Simulation summary

formula & symmetry & system & method & remark & formation energy per atom [eV/atom] & measured \\
\hline
tetragonal YCaSe2 & P4/mmm & - & MACE-MPA-0 (machine-learned potential) & - & -1.9 & - \\
tetragonal Ga3P2As & I-4m2 & - & hybrid DFT (HSE06) & - & -0.5 & - \\
tetragonal La2SeSF2 & P4mm & SL with (m, n) = (1, 1) & RPA@r2SCAN & - & -3.3 & - \\
CaMgLa2Ga8 & P-4m2 & 2 + 2 superlattice & rev-vdW-DF2 & doubtful: it includes the strain energy of another functional's geometry & -0.4 & - \\
monoclinic Ba3STeSe & P2/c & SL with (m, n) = (2, 2) & DFT-PBEsol & - & -2.0 & - \\
Zr2SnPt & C2/m & 2 + 2 superlattice & hybrid DFT (HSE06) & doubtful: it includes the strain energy of another functional's geometry & -0.9 & - \\
cubic InCu4Li & F-43m & - & DFT (r2SCAN) & - & -0.1 & - \\
Ba4Hg3Ga & Pmm2 & - & DFT-PBEsol & - & -0.5 & - \\
AlB2-type MgB2 & P6/mmm & - & WC & - & -0.1 & formation enthalpy -13.3 kcal/mol (298 K) \\
orthorhombic Cu2RhCoTi2 & Amm2 & SL with (m, n) = (1, 1) & SevenNet-0 (machine-learned potential) & doubtful: it relaxed to a cell whose proportions differ from the given one's by over 8% & -0.4 & - \\
orthorhombic In2RhLa & Cmcm & - & DFT (r2SCAN) & - & -0.8 & - \\
tetragonal BiHfSb & P4/nmm & SL with (m, n) = (1, 1) & PET-MAD-S 1.6 (machine-learned potential) & - & -0.2 & - \\
HfCoNiSi3 & R3m & - & DFT (r2SCAN) & - & -0.5 & - \\
orthorhombic GaAuBa & Pnma & - & DFT (LDA) & doubtful: it includes the strain energy of another functional's geometry & -0.6 & - \\
rhombohedral RhNaSe2 & R-3m & - & LAK & doubtful: it includes the strain energy of another functional's geometry & -0.8 & - \\
orthorhombic Al2Ni2Pd2TiHf & Pmn21 & SL with (m, n) = (2, 2) & DFT (r2SCAN) & - & -0.7 & - \\
TaOF2 & P4/mmm & - & r2SCAN+rVV10 & doubtful: it includes the strain energy of another functional's geometry & -3.0 & - \\
orthorhombic SnY2Ge & Amm2 & SL with (m, n) = (3, 3) & DFT-PBEsol & - & -0.9 & - \\
CsCl-type AlPd & - & - & DFT-PBEsol & - & -0.9 & AlPd (phase not stated): formation enthalpy -180 kJ/mol \\
tetragonal PbCdAsP & P-4 & SL with (m, n) = (2, 2) & PET-MAD-S 1.6 (machine-learned potential) & - & 0.0 & - \\
tetragonal InCuBr4 & I-4 & - & PET-OMAD-S (machine-learned potential) & - & -0.7 & - \\
trigonal Ni2TeSe6 & P-31m & - & DFT (LDA) & doubtful: it includes the strain energy of another functional's geometry & -0.2 & - \\
orthorhombic FeMnWMoV4 & Pmm2 & SL with (m, n) = (1, 1) & hybrid DFT (HSE06) & - & 0.2 & - \\
tetragonal TiHfGe & P4/mbm & SL with (m, n) = (1, 1) & PET-OMat-S (machine-learned potential) & - & -0.6 & - \\
orthorhombic Nb2Hf & Cmcm & - & hybrid DFT (HSE06) & - & 0.1 & - \\
monoclinic PtTiGeSi & Pm & - & DFT-PBEsol & - & -0.6 & - \\
NbVRu3Ge2 & R3m & 1 + 1 superlattice & PET-OMat-S (machine-learned potential) & - & -0.4 & - \\
LaZrScSi & Amm2 & 1 + 1 superlattice & DFT-PBEsol & - & -0.4 & - \\
TaMoC2 & P-6m2 & 1 + 1 superlattice & optB88-vdW & doubtful: it includes the strain energy of another functional's geometry & -0.3 & - \\
tetragonal Ir4Ti4LuGd & P4/nmm & SL with (m, n) = (2, 2) & DFT (r2SCAN) & - & -0.9 & - \\
monoclinic PdIr2CoGe4 & Pm & - & SevenNet-l3i5 (machine-learned potential) & - & -0.3 & - \\
monoclinic Pd8Co2PtFe & Pm & - & DFT (r2SCAN) & - & -0.1 & - \\